| Formula | Theory | Remark | Result |
|---|---|---|---|
| I4/mmm Sr4As2O(001) on Pm-3m BaSnO3(100) | r2SCAN+rVV10 with HSE06 band edges | - | valence band offset (Sr4As2O relative to BaSnO3) 3.33 eV; conduction band offset (Sr4As2O relative to BaSnO3) 2.49 eV |
| R-3 BaSnF6(11-20) on P-3m1 ZrS2(0001) | r2SCAN+rVV10 with HSE06 band edges | - | valence band offset (BaSnF6 relative to ZrS2) -4.09 eV; conduction band offset (BaSnF6 relative to ZrS2) 1.99 eV |
| CdSe(10-10) [P63mc] covered by BaMoO4(101) [I41/a] | r2SCAN+rVV10 with HSE06 band edges | - | valence band offset (BaMoO4 relative to CdSe) -2.22 eV; conduction band offset (BaMoO4 relative to CdSe) 1.85 eV |
| Pmn21 Ag3PS4(010) on R-3m Sb2Te3(0001) | r2SCAN+rVV10 with HSE06 band edges | - | valence band offset (Ag3PS4 relative to Sb2Te3) -0.922 eV; conduction band offset (Ag3PS4 relative to Sb2Te3) 1.16 eV |
| LaBO3(100) [Pnma] covered by InF3(01-12) [R-3c], lattice match 2 | r2SCAN+rVV10 with HSE06 band edges | - | valence band offset (InF3 relative to LaBO3) -2.79 eV; conduction band offset (InF3 relative to LaBO3) -3.08 eV |
| P4/nmm LaCuOS(001) on P4mm BaTiO3(100) | r2SCAN+rVV10 with HSE06 band edges | - | valence band offset (LaCuOS relative to BaTiO3) 1.88 eV; conduction band offset (LaCuOS relative to BaTiO3) 1.45 eV |
| GaSb(110) [F-43m] covered by SiC(110) [F-43m] | r2SCAN+rVV10 with HSE06 band edges | - | valence band offset (SiC relative to GaSb) -1.35 eV; conduction band offset (SiC relative to GaSb) 0.261 eV |
| Cmce Bi2TeO6(010) on Immm Rb2PtS2(001) | r2SCAN+rVV10 with HSE06 band edges | - | valence band offset (Bi2TeO6 relative to Rb2PtS2) -2.47 eV; conduction band offset (Bi2TeO6 relative to Rb2PtS2) -1.91 eV |
| Ca4As2O(001) [I4/mmm] covered by Ho2O2Se(0001) [P-3m1] | r2SCAN+rVV10 with HSE06 band edges | 4f levels left out | valence band offset (Ho2O2Se relative to Ca4As2O) -0.904 eV; conduction band offset (Ho2O2Se relative to Ca4As2O) 0.199 eV |
| SrBi2O4(100) [C2/m] covered by ZrO2(100) [P42/nmc] | r2SCAN+rVV10 with HSE06 band edges | - | valence band offset (ZrO2 relative to SrBi2O4) -0.664 eV; conduction band offset (ZrO2 relative to SrBi2O4) 1.50 eV |
| CuBSe2(110) [I-42d] covered by RbTmS2(10-14) [R-3m] | r2SCAN+rVV10 with HSE06 band edges | 4f levels left out | valence band offset (RbTmS2 relative to CuBSe2) -1.05 eV; conduction band offset (RbTmS2 relative to CuBSe2) -0.212 eV |
| Sr3P2O8(0001) [R-3m] covered by BN(0001) [P63/mmc] | r2SCAN+rVV10 with HSE06 band edges | - | valence band offset (BN relative to Sr3P2O8) -1.47 eV; conduction band offset (BN relative to Sr3P2O8) -3.49 eV |